Calculated properties

Compound & Space group & System & Theory & Remark & Result \\
\hline
PtAl$_2$ & Fm-3m & unsupported nanowire of diameter 1.14 nm with its axis along [110], made, 25-atom Al$_{16}$Pt$_9$ repeat unit, axial transport at 300 K & r2SCAN meta-GGA & not checked against measurements & ballistic Landauer conductance 8.48 G₀; ballistic conductance per unit area 0.641 ×10¹⁵ S/m²; conductance per unit cross section relative to bulk in the ballistic limit 0.720; σ/σ$_{bulk}$ in the constant relaxation time approximation with τ = τ$_{bulk}$ 0.414 \\
Ta$_2$N & P-3m1 & unsupported nanowire of diameter 0.79 nm with its axis along [0001], made, 18-atom Ta$_{12}$N$_6$ repeat unit, axial transport at 300 K & PBEsol on rescaled r2SCAN geometries & not checked against measurements & ballistic conductance at -0.2 eV relative to the Fermi level 1.72 G₀; ballistic conductance at -0.1 eV relative to the Fermi level 1.56 G₀; ballistic conductance at +0.1 eV relative to the Fermi level 1.54 G₀; ballistic conductance at +0.2 eV relative to the Fermi level 2.26 G₀ \\
Os2Al3 & I4/mmm & free-standing 1.5 nm diameter [100] nanowire, 40 atoms per repeat, as Al24Os16, 300 K, current along the wire & PBEsol on rescaled r2SCAN geometries & not checked against measurements; functionals differ widely on its moments; its moments gain little, and may vanish with more k-points & ballistic conductance at -0.2 eV relative to the Fermi level 15.2 G₀; ballistic conductance at -0.1 eV relative to the Fermi level 14.1 G₀; ballistic conductance at +0.1 eV relative to the Fermi level 13.7 G₀; ballistic conductance at +0.2 eV relative to the Fermi level 13.6 G₀ \\